First-principles data

When a hydroxyl's O at interstitial H (charge +1) in amorphous indium zinc oxide with an atomic In:Zn ratio of 1:5 is calculated with r²SCAN with a full core hole (remark: such values missed their lab check; a learned potential made the glass; some sites include a lasting rearrangement of the glass), the defect-induced shift of the O K-edge XANES centroid for the same atom (mean of 27 sites) is 1.04 eV, the defect-induced shift of the O K-edge XAS centroid for the same atom (lowest of 27 sites) is 0.57 eV, the shift in the center of gravity of the O K-edge absorption spectrum relative to the same atom in the defect-free structure, highest value among 27 sites is 1.43 eV, the O K-edge NEXAFS centroid shift scatter (1σ, N = 27 sites) is 0.23 eV, the ⟨ΔE_centroid⟩ (O K-edge XAS, same atom with defect minus without, mean over the 6 sites bonded to 1 In and 2 Zn) is 1.12 eV and the O K-edge XAS centroid shift versus the same atom in the defect-free cell, averaged over 19 sites with 3 Zn neighbours is 1.00 eV.
When a 4-atom Pt cluster on monolayer MoSe2 (unreacted with the surface) is calculated with rev-vdW-DF2 (remark: the same calculation in r2SCAN+rVV10 missed its lab check), the energy difference between heaped or upright and flat-lying structures (former minus latter) is -1.29 eV.
When Sn at the coincidence interface of Cu(111) with two sheets of 2H-MoS2 (1.04 nm² of interface per solute atom, surface cell ratio 19:12, relative rotation 6.6°, residual MoS2 strain -0.2% / -0.2%) is calculated with RPBE+D4 (remark: the same calculation in r2SCAN missed its lab check; an idealized interface, with no sites tried inside the MoS2), the Rice-Wang change in work of separation per solute atom, solute on the Cu fracture surface (negative if embrittling) is -1.56 eV.
We ran HSE06 ΔSCF on r²SCAN+rVV10 geometries on a C atom (bonded to H and 3 F) of intact adsorbed CHF3 on hydroxylated (-111) surface of monoclinic ZrO2 with 4.5 bridging OH groups per nm² (coverage 0.75 × 10¹⁴ cm⁻²) (remark: its lab check passed, but had no case like this; less sure, as electrons probably drifted into a level that the hole pulls down) and found that its C 1s core ionization energy (relative to the vacuum level of the surface with no adsorbate, calibrated using one experimental peak) is 297.82 eV.
We ran LDA on r²SCAN+rVV10 geometries on a nonpolar o-phase (Pbcn) HfO2 (111) film with 5 layers of metal ions and vacuum on both sides (hkl for a 4.9 × 5.7 × 5.2 Å cell, ε_biax = +1.5%, bare) (remark: not checked against measurements; it may have no barrier to the lower form; only metastable) and found that its γ_surf (mean of both faces, relative to the equally strained crystal) is 1.6 J m⁻², its E_rel (ref. bulk m-phase, P21/c, at zero strain) is 699.6 meV per cation and its magnitude of the vacuum-level offset between the two faces is 0.00 eV.
When a Ga atom (neighbours O at 1.80, 1.84, 1.87 and 1.88 Å; nearest metal Ga at 2.93 Å; 2.28 Å from the defect) at interstitial H (charge +1; as a hydroxyl; nearest metals Ga at 2.3 Å, Ga at 2.4 Å, Ga at 2.6 Å, Ga at 3.3 Å and Ga at 3.3 Å) in amorphous gallium zinc oxide with an atomic Ga:Zn ratio of 2:1 is calculated with r2SCAN meta-GGA (remark: such values missed their lab check; a learned potential made the glass), the nuclear quadrupole coupling constant C_Q of ⁷¹Ga is -16.9 MHz and the electric field gradient asymmetry parameter is 0.83.
When an O atom (bonded to 2 In and 1 Ga; 2.97 Å from the defect) at an O vacancy holding one H (charge -1; as H on metal; the missing O was bonded to 2 In and 2 Ga; nearest metals Ga at 1.8 Å, In at 2.4 Å, Ga at 2.5 Å, In at 3.1 Å and In at 3.3 Å) in amorphous In-Ga-Zn oxide (In:Ga:Zn = 2:3:1) is calculated with LAK on r²SCAN geometries (remark: such values missed their lab check; a learned potential made the glass; it may ionize in a larger cell; metals trap two of the electrons, and in HSE06 such forms are almost never as stable as charge +1), the C_Q(¹⁷O) is 3.63 MHz.
We ran LAK on r²SCAN geometries on a Ga atom (bonded to 4 O; 3.65 Å from the defect) at an O vacancy holding two H (charge 0; as two H on metals; the missing O was bonded to 1 Ga and 3 Zn; nearest metals Ga at 1.6 Å, Zn at 2.1 Å, Zn at 2.2 Å, Zn at 2.7 Å and Zn at 3.4 Å) in amorphous indium gallium zinc oxide with an atomic ratio of In:Ga:Zn = 1:3:6 (remark: such values missed their lab check; a learned potential made the glass; the sign means little, as η is near 1) and found that its nuclear quadrupole coupling constant C_Q of ⁷¹Ga is -19.8 MHz.
When an ordered monolayer of the phosphonic acid C12H24F3O3P (R-PO(OH)2 → RPO3H* + H*, R = 12,12,12-trifluorododecyl, H* on a surface anion) on pristine (110) surface of rutile SnO2 (packing density 3.11 molecules/nm², 2 per supercell) is calculated with rev-vdW-DF2 (remark: sensitive to the slab's thickness; a proton has passed between the heads, so the equation gives their average form), the number of tail bonds in the gauche conformation is 0 per cell, the ⟨N_bonds⟩ (molecule–surface) is 1.5 per molecule and the average O–Sn bond length (molecule–surface) is 2.10 Å.
When the reaction HF(g) → HF(surface, split or whole) on hydroxylated β-Ga2O3(010), with 5.8 terminal OH and 5.8 bridging OH per nm², after adsorbing 2.9 HF per nm² (1.37 nm² cell) is calculated with rev-vdW-DF2//r²SCAN+rVV10 (remark: not checked against measurements; the starting surface has a lower form), the mean ΔE_rxn from zero up to this coverage is -1.17 eV and the mean ΔE_rxn from 1.5 nm⁻² up to this coverage is -1.09 eV.
When an O atom (bonded to 2 In and 1 Zn; 2.40 Å from the defect) at an O vacancy holding one H (charge -1; as H on metal; the missing O was bonded to 2 In and 2 Zn; nearest metals Zn at 1.7 Å, In at 1.9 Å, Zn at 2.2 Å, In at 2.4 Å and Zn at 3.3 Å) in amorphous indium gallium zinc oxide with an atomic ratio of In:Ga:Zn = 3:1:1 is calculated with r2SCAN meta-GGA (remark: not checked against measurements; a learned potential made the glass; it may ionize in a larger cell; metals trap two of the electrons, and in HSE06 such forms are almost never as stable as charge +1; without the cell's charged background, about 0.2 eV higher per unit of positive charge; with the core hole its sign may differ), the initial-state ΔBE(O 1s) vs. the O mean in the defect-free film is -0.05 eV and the initial-state ΔBE(O 1s) vs. the same atom without the defect is 0.03 eV.
We ran HSE06 on r²SCAN geometries on a Ga atom (bonded to 4 O; 3.52 Å from the defect) at an O vacancy (charge +2; the missing O was bonded to 1 In and 2 Ga; nearest metals Ga at 2.1 Å, Ga at 2.3 Å, In at 3.2 Å, In at 3.4 Å and Ga at 3.5 Å) in amorphous In-Ga-Zn oxide (In:Ga:Zn = 1:2:1) (remark: such values missed their lab check; a learned potential made the glass; the structure isn't a minimum in HSE06; includes a lasting rearrangement of the glass) and found that its nuclear quadrupole coupling constant C_Q of ⁷¹Ga is 26.4 MHz.
When CCHCHCHCC* → CHCHCHC* + C2* on the Si-terminated TiSi(210) surface (b < c < a) is calculated with harmonic transition-state theory on optB88-vdW//rev-vdW-DF2 (remark: the same calculation in rev-vdW-DF2 missed its lab check on barriers; a much lower path may exist), the log10 of the forward rate constant in s⁻¹ at 200 °C is -4.0, the log10 of the forward rate constant in s⁻¹ at 300 °C is -1.0, the log10 of the forward rate constant in s⁻¹ at 400 °C is 1.1 and the log10 of the reverse rate constant in s⁻¹ at 300 °C, per site at unit coverages is -0.4.
We ran r2SCAN meta-GGA on hexagonal ZnO (P63mc) with Mo substituting for 6.25% of the Zn atoms (2.6×10²¹ cm⁻³) (neutral dopant superlattice, lattice fixed at the undoped r2SCAN value, Cs site, without SOC) (remark: not checked against measurements; another form is close in energy, and other methods may prefer it) and found that its rigid-band EF − E_CBM of the pure host at equal electron concentration is 1.769 eV and its rigid-band DOS at EF of the host at the same n-type carrier concentration is 3.3e+21 per eV per cm³.
When zinc-site rhenium in MgZn7Se8 (F-43m, cubic) (chemically ordered alloy, 4b site, 4 Se neighbors, mean bond length 2.47 Å) is calculated with DD-RSH-CAM, the distance between Re and its nearest neighbor Se in the +3 charge state is 2.34 Å, the Re displacement from the ideal lattice site, charge state +3 is 0.03 Å, the distance between Re and its nearest neighbor Se in the +2 charge state is 2.39 Å, the Re displacement from the ideal lattice site, charge state +2 is 0.02 Å, the distance between Re and its nearest neighbor Se in the +1 charge state is 2.41 Å and the Re displacement from the ideal lattice site, charge state +1 is 0.02 Å.
When a Zn atom (bonded to 4 O; 3.24 Å from the defect) at an O vacancy with one H 3.9 Å away (charge -1; as H on metal; the missing O was bonded to 3 Ga; the metals nearest to the vacant site are Ga at 1.3 Å, Ga at 1.5 Å, Zn at 1.8 Å, Zn at 3.2 Å and Zn at 3.3 Å) in amorphous gallium zinc oxide with an atomic Ga:Zn ratio of 1:1 is calculated with LAK on r²SCAN geometries (remark: such values missed their lab check; a learned potential made the glass; metals trap two of the electrons), the QCC C_Q for Zn-67 is 24.1 MHz.